compound & space group & method & result \\
\hline
HfVPd2Si4 & P4/mmm & PET-MAD-S 1.6 (machine-learned potential) & polycrystalline shear modulus in the Voigt-Reuss-Hill approximation 50.00 GPa; Young's modulus E in the Hill approximation 136.1 GPa; c$_{11}$ 214.3 GPa; c$_{12}$ 139.2 GPa; c$_{13}$ 138.8 GPa; c$_{33}$ 202.2 GPa \\
ordered Al$_{0.75}$Ga$_{0.25}$P$_{0.25}$Sb$_{0.75}$ & Amm2, No. 38 & MACE-MPA-0 (machine-learned potential) & polycrystalline shear modulus in the Voigt-Reuss-Hill approximation 27.25 GPa; Young's modulus E in the Hill approximation 70.25 GPa; maximum phonon frequency at Γ (simulation cell) 375.2 cm-1; VRH Poisson's ratio 0.289; Vickers hardness H$_{V}$ from an empirical formula 4.115 GPa; speed of sound (longitudinal, polycrystalline) 4.710 km/s \\
AuSbS2 & Cm & PET-MAD-S 1.6+D3(BJ) (machine-learned potential) & polycrystalline shear modulus in the Voigt-Reuss-Hill approximation 18.85 GPa; Young's modulus E in the Hill approximation 49.03 GPa; VRH Poisson's ratio 0.300 \\
KNa$_{2}$Au$_{3}$SbP & R3m, No. 160 & SOGGA & polycrystalline shear modulus in the Voigt-Reuss-Hill approximation 15.71 GPa; Young's modulus E in the Hill approximation 40.79 GPa; c$_{11}$ 55.67 GPa; c$_{12}$ 24.90 GPa; c$_{13}$ 21.77 GPa; c$_{33}$ 55.69 GPa \\
Y4ScAlN6 & C2/m & PBE0+SOC & polycrystalline shear modulus in the Voigt-Reuss-Hill approximation 115.5 GPa; Young's modulus E in the Hill approximation 286.1 GPa; maximum phonon frequency at Γ (simulation cell) 630.5 cm-1; VRH Poisson's ratio 0.239; speed of sound (longitudinal, polycrystalline) 7.885 km/s; polycrystalline transverse sound velocity 4.620 km/s \\
Cs$_{2}$GeF$_{4}$Br$_{2}$ & I4/mmm, No. 139 & PBEsol & polycrystalline shear modulus in the Voigt-Reuss-Hill approximation 3.89 GPa; Young's modulus E in the Hill approximation 10.61 GPa; c$_{11}$ 27.19 GPa; c$_{12}$ 7.91 GPa; c$_{13}$ 8.82 GPa; c$_{33}$ 16.26 GPa \\
Pt$_{5}$AuIn$_{2}$ & I4/mmm, No. 139 & PET-OMAD-S (machine-learned potential) & polycrystalline shear modulus in the Voigt-Reuss-Hill approximation 58.22 GPa; Young's modulus E in the Hill approximation 159.0 GPa; c$_{11}$ 277.8 GPa; c$_{12}$ 135.6 GPa; c$_{13}$ 173.0 GPa; c$_{33}$ 251.3 GPa \\
In2AlSbAs2 & P3m1 & PET-MAD-S 1.6 (machine-learned potential) & polycrystalline shear modulus in the Voigt-Reuss-Hill approximation 26.23 GPa; Young's modulus E in the Hill approximation 67.89 GPa; c$_{11}$ 91.53 GPa; c$_{12}$ 36.81 GPa; c$_{13}$ 32.88 GPa; c$_{33}$ 107.2 GPa \\
Pt$_{2}$CdGa & P4/mmm, No. 123 & PET-OMAD-S (machine-learned potential) & polycrystalline shear modulus in the Voigt-Reuss-Hill approximation 44.28 GPa; Young's modulus E in the Hill approximation 121.8 GPa; c$_{11}$ 240.5 GPa; c$_{12}$ 106.4 GPa; c$_{13}$ 139.7 GPa; c$_{33}$ 206.0 GPa \\
KLiTe & Pnma, No. 62 & PET-OMat-S (machine-learned potential) & polycrystalline shear modulus in the Voigt-Reuss-Hill approximation 12.84 GPa; Young's modulus E in the Hill approximation 31.43 GPa; VRH Poisson's ratio 0.224; speed of sound (longitudinal, polycrystalline) 3.332 km/s; polycrystalline transverse sound velocity 1.987 km/s; Debye temperature Θ$_{D}$ from the average sound velocity 211.8 K \\
HfZrBi & I4/mmm, No. 139 & PET-OMAD-S (machine-learned potential) & polycrystalline shear modulus in the Voigt-Reuss-Hill approximation 27.19 GPa; Young's modulus E in the Hill approximation 74.85 GPa; c$_{11}$ 121.4 GPa; c$_{12}$ 87.46 GPa; c$_{13}$ 78.32 GPa; c$_{33}$ 190.8 GPa \\
Ti3VSi4 & Pmmm & PET-OMat-S (machine-learned potential) & polycrystalline shear modulus in the Voigt-Reuss-Hill approximation 45.29 GPa; Young's modulus E in the Hill approximation 122.6 GPa; VRH Poisson's ratio 0.354; speed of sound (longitudinal, polycrystalline) 6.684 km/s; polycrystalline transverse sound velocity 3.181 km/s; Debye temperature Θ$_{D}$ from the average sound velocity 439.6 K \\